- Au2Cu, (001) slab, ~11 Å thick, outermost Au replaced by Ag: HSE06 workfunction 4.2 eV